Calculated properties

[HSE06+D3] Li2Be4CN2 (space group #164): computed energy band gap = 2.53 eV
[TASK] LuCuO2 (space group #166): computed energy band gap = 3.35 eV
[PBEsol] LiDy2Rh (space group #225) (remark: 4f levels left out): computed energy band gap = 0.00 eV
[HSE06] YRhB2O6 (space group #15): computed energy band gap = 3.84 eV
[DD-RSH-CAM with spin-orbit coupling] MgCd2GeTe2Se2 (space group #156): computed energy band gap = 1.00 eV
[r2SCAN] CuAu-type CuGaSe2: computed energy band gap = 0.23 eV [observed: CuGaSe2 (I-42d): band gap = 1.68 eV (bulk)]
[TASK] ScAlCO (space group #164): computed energy band gap = 0.73 eV
[r2SCAN] K2SrSnSeS3 (space group #9): computed energy band gap = 2.66 eV